Computed values

[r2SCAN+D3(BJ)] tetragonal Al3GaP2Sb2 [P-4m2]: E_f = -0.40 eV atom⁻¹
[DFT-PBE] orthorhombic NbZrSi4 [F222] (remark: doubtful: it includes the strain energy of another functional's geometry): E_f = -0.55 eV atom⁻¹
[PBE+D3(BJ)] trigonal SbB5N6 [P3m1]: E_f = -0.50 eV atom⁻¹
[rSCAN] ZrTiNbN3 [Imm2] (remark: doubtful: it includes the strain energy of another functional's geometry): E_f = -1.65 eV atom⁻¹
[LAK] Hf2ZrGeO8 [C222] (remark: doubtful: it includes the strain energy of another functional's geometry): E_f = -3.33 eV atom⁻¹
[DFT-PBEsol] Ti2NiCN2 [P3m1]: E_f = -0.87 eV atom⁻¹
[DFT-PBE] monoclinic InAl3Hg2Se8 [C2] (remark: doubtful: it includes the strain energy of another functional's geometry): E_f = -0.63 eV atom⁻¹
[PBE+D3] trigonal ordered Cd0.5Zn0.5Te [P3m1]: E_f = -0.41 eV atom⁻¹
[SevenNet-l3i5 (machine-learned potential)] Sc3AlN4 [Cmmm]: E_f = -1.68 eV atom⁻¹
[DFT-PBEsol] cubic RuHfSn2O6 [Fm-3m]: E_f = -1.68 eV atom⁻¹
[PBE+U] monoclinic CdCr2YO6 [Pm]: E_f = -2.47 eV atom⁻¹
[DFT (LDA)] rhombohedral B6N5As [R32] (remark: doubtful: it includes the strain energy of another functional's geometry): E_f = -0.90 eV atom⁻¹
[DFT (LDA)] monoclinic Sn2GePb [Pm]: E_f = 0.12 eV atom⁻¹
[DFT-PBE] rhombohedral ordered RuGe0.25Si0.75 [R3]: E_f = -0.53 eV atom⁻¹
[MACE-MPA-0+D3(BJ) (machine-learned potential)] rhombohedral ZrAl2CaO6 [R32]: E_f = -3.30 eV atom⁻¹
[DFT-PBE] trigonal ordered GaAs0.5Sb0.5 [P3m1]: E_f = -0.21 eV atom⁻¹
[PET-OMAD-S+D3(BJ) (machine-learned potential)] trigonal ordered InSe0.75S0.25 [P3m1]: E_f = -0.46 eV atom⁻¹
[PET-OMat-S (machine-learned potential)] VReS4, sheet: E_f = -0.78 eV atom⁻¹
[DFT (LDA)] rhombohedral As2SeTe2 [R3m] (remark: doubtful: it includes the strain energy of another functional's geometry): E_f = -0.05 eV atom⁻¹
[DFT-PBE] CdGeAs4N2 [P-6m2] (remark: doubtful: it includes the strain energy of another functional's geometry): E_f = 0.63 eV atom⁻¹
[vdW-DF-C09] monoclinic V2MnCuTe7 [C2] (remark: doubtful: it includes the strain energy of another functional's geometry): E_f = 0.13 eV atom⁻¹
[DFT-PBEsol] Sr2SnTiO6 [P4/mmm]: E_f = -2.69 eV atom⁻¹
[rSCAN] cubic SnMg3 [Pm-3m]: E_f = -0.13 eV atom⁻¹
[DFT-PBEsol] orthorhombic ZnMgSiO4 [Imma]: E_f = -2.38 eV atom⁻¹
[SevenNet-0 (machine-learned potential)] Ca4Te3Se [Pm-3m]: E_f = -1.73 eV atom⁻¹
[DFT (LDA)] TaNbN2 [Pmm2], Pmm2 order with 33% unlike pairs: E_f = -1.80 eV atom⁻¹
[DFT-PBEsol] monoclinic NiPt3CoFe3 [P2/m]: E_f = -0.13 eV atom⁻¹
[DFT (r2SCAN)] GePbCSn [R3m] (remark: doubtful: it includes the strain energy of another functional's geometry): E_f = 0.82 eV atom⁻¹
[DFT (r2SCAN)] monoclinic Ni3IrSi4 [Cc]: E_f = -0.56 eV atom⁻¹
[DFT-PBE] HfSn3S8 [R-3m]: E_f = -0.62 eV atom⁻¹
[DFT-PBE] tetragonal Al4Cu11Ag [P-4m2]: E_f = -0.16 eV atom⁻¹
[DFT (r2SCAN)] rhombohedral Al3In2P4As [R3m]: E_f = -0.56 eV atom⁻¹